DFT results

## rhombohedral BaSrHf2O6 (No. 146), at p = 10 GPa
r2SCAN results
static dielectric constant κ: 11.2

## rhombohedral Mg2YNbO6 (No. 146)
r2SCAN results
static dielectric constant κ: 17.2

## MgMoN2 (P63/mmc), +4.5% shear strain between [0001] and [11-20]
PBEsol results
static dielectric constant κ: 15.8

## cubic LiHfPtTl (No. 216)
PBEsol results
static dielectric constant κ: 25.5

## tetragonal MgBeGe2As4 (No. 82), at the lattice parameters of MgBeGe2P4
r2SCAN results
remark: doubtful
static dielectric constant κ: 11.7

## Ca2MgTe3 (P-3m1)
r2SCAN results
static dielectric constant κ: 14.5

## tetragonal CuScCl4 (No. 82)
r2SCAN results
static dielectric constant κ: 5.1

## Zn4STe3 (I-42m)
r2SCAN results
static dielectric constant κ: 10.4

## rhombohedral K3Sc2AlSb3H3 (No. 146), at the lattice parameters of Rb3Sc2AlSb3H3
r2SCAN results
static dielectric constant κ: 11.1

## KCuC2 (P4/mmm)
PBEsol results
static dielectric constant κ: 6.6

## tetragonal Rb5AgO2Te (No. 123)
GAM results
remark: doubtful
static dielectric constant κ: 7.8

## monoclinic Li4Ag4SeS3 (No. 8)
PBEsol results
remark: doubtful
static dielectric constant κ: 12.2

## ZnIn2TiO6 (R3), -3% uniaxial strain along [0001]
PBEsol results
static dielectric constant κ: 20.9

## monoclinic Rb2InScS4 (No. 10)
PBEsol results
static dielectric constant κ: 14.9

## rhombohedral lead hafnate (No. 160)
r2SCAN results
static dielectric constant κ: 43.9
lab value: PbHfO3 (perovskite): static permittivity 100

## Lu2BiSbO8 (C2)
PBEsol results
remark: doubtful
static dielectric constant κ: 18.7

## tetragonal Ba2BeN2 (No. 139)
PBEsol+D3(BJ) results
remark: doubtful
static dielectric constant κ: 38.5

## scheelite-type hafnium germanate, uniaxial strain ∥ [100]: +2.4%, transverse dimensions constant
r2SCAN results
static dielectric constant κ: 16.7

## monoclinic In2Ga2SeS3 (No. 6)
r2SCAN results
static dielectric constant κ: 13.9

## Ga2ScAsS3 (Cm)
r2SCAN results
remark: doubtful
static dielectric constant κ: 9.8

## orthorhombic tantala (No. 65)
r²SCAN+D3(BJ) results
static dielectric constant κ: 204.2
lab value: Ta2O5 (phase not stated): static permittivity 24 (approximate value)

## Be2Zn3S4Se (I-4m2)
r²SCAN+D4 results
static dielectric constant κ: 8.1

## tetragonal CaGa2SiN4 (No. 121), at p = 6 GPa
r2SCAN results
static dielectric constant κ: 11.1

## monoclinic Ca2SiF8 (No. 12)
r2SCAN results
static dielectric constant κ: 6.3

## rhombohedral Li2YO6I (No. 148), at p = 8 GPa
PBEsol results
static dielectric constant κ: 12.8

## monoclinic In2SSe2 (No. 8)
r2SCAN results
remark: doubtful
static dielectric constant κ: 11.4

## tetragonal Sr2ScO3Cl (No. 129), uniaxial [110] strain of -3%
PBEsol results
static dielectric constant κ: 27.9

## rhombohedral NaGeCl3 (No. 161), +2.25% (0001) biaxial strain
r2SCAN results
static dielectric constant κ: 4.6

## trigonal Ca2MgSe3 (No. 164), at the lattice parameters of Ca2MgS3
r2SCAN results
static dielectric constant κ: 10.1

## rhombohedral B7NSb6 (No. 146)
PBEsol results
static dielectric constant κ: 13.8

## CaO3 (Aea2)
r2SCAN results
static dielectric constant κ: 8.8

## SiO2 (C2), +1.5% uniaxial strain along [100]
r2SCAN results
static dielectric constant κ: 3.3
lab value: unstrained SiO2 (phase not stated): static permittivity 3.9